Simulation summary

* Ge3Si in P-4m2, (100) surface plane, hydrogen-terminated film, 9.9 Å thick: PBEsol calculated energy gap 0.9 eV
* Al2NP in R-3m: LAK mean density of states in a window of roughly ±0.4 eV centred on EF 0.159 states/eV per atom
* Y4LaN5 in R-3m, point defect O(N) (site 2 of 3), 1 out of 15: PBE (remark: doubtful) energy of substitution -3.4 eV
* HfW2GeO8 in Immm: SevenNet-l3i5 (machine-learned potential) (remark: doubtful: it relaxed to a cell whose proportions differ from the given one's by over 8%) bulk modulus K 216 GPa